Computed values

[r2SCAN] Al4As2InSb3 [Cm], ε_[010] = -1%, uniaxial: V/N = 27.4 Å3/atom
[HISS] CNbTi2 [C2/m] (remark: without LO-TO splitting): ω_max(Γ) = 672 cm⁻¹
[MS0] Cl3K2Na [I4/mmm]: V/N = 28.5 Å3/atom
[r²SCAN+rVV10] tetradymite-type Sb2SeTe2: lowest optical phonon frequency at Γ (imaginary shown as negative) = 44.63 cm⁻¹
[r²SCAN+rVV10] TaTi4Al5 [P4/mmm] (remark: doubtful: it includes the strain energy of another functional's geometry): formation energy per atom = -0.42 eV/atom
[MS-PBEl] LaRu [P63/mmc]: mean Fermi speed = 6.170 10⁵ m/s
[r2SCAN] Zn4S2SeTe [R3m]: lowest optical phonon frequency at Γ (imaginary shown as negative) = 40.27 cm⁻¹
[LDA] Cr8NbTa3 [P-4m2]: density of states N(E) averaged over approximately EF ± 0.4 eV = 1.112 states/eV per atom
[r²SCAN+D3(BJ)] Br2Mg2Se [P-3m1]: computed direct band gap = 4.095 eV
[r2SCAN] LaPb2PdSi [I4mm], with the lattice vectors of LaPdGe2Si: density of states N(E) averaged over approximately EF ± 0.2 eV = 0.227 states/eV per atom
[r2SCAN] AsCo2S2Sb [P21] (remark: without LO-TO splitting): ω_max(Γ) = 394 cm⁻¹
[GW (G0W0 from r²SCAN)] AlInN2 [P3m1], +1% (11-20) biaxial strain: computed direct band gap = 2.002 eV; vs experimental value: Al0.5In0.5N (alloy, wurtzite, P63mc): optical gap 2.56 eV (film, sputtered on sapphire, degenerate n-type 10^20-10^21 cm-3, Burstein-Moss shifted)